Calculated properties

| crystal | system | functional | remark | decadic logarithm of the forward rate coefficient in s⁻¹ at 200 °C | decadic logarithm of the forward rate coefficient in s⁻¹ at 300 °C | decadic logarithm of the forward rate coefficient in s⁻¹ at 400 °C |
|---|---|---|---|---|---|---|
| SiH4* → SiH3* + H* on Ru(0001) precovered with 11.8 Si/nm² | 1.02 nm² cell | harmonic transition-state theory on rev-vdW-DF2 | this method missed its lab check on clean surfaces' barriers; an adsorbed state may be short-lived; the layer has a lower arrangement that the search missed | 9.4 | 9.7 | 10.0 |